Calculated properties

Al₇BN₈ (Cm), Nb(B), chemically ordered alloy by DD-RSH-CAM (remark: less sure for a partly filled d or f shell) -> E(+2/+1) - E_VBM 2.88 eV, E_CBM - E(+2/+1) 3.02 eV, E(+1/0) - E_VBM 3.56 eV, donor ionization energy (+1/0) 2.33 eV
Pt_P in single-layer phosphorene without substrate by r2SCAN+rVV10 (remark: the same atoms are lower as another defect; such values missed their lab check) -> E(+1/0) - E_VBM -0.21 eV, donor ionization energy (+1/0) 1.24 eV, ε(+1/0) vs. vacuum -5.40 eV, acceptor ionization energy (0/-1) 0.68 eV, E_CBM - E(0/-1) 0.35 eV, ε(0/-1) vs. vacuum -4.51 eV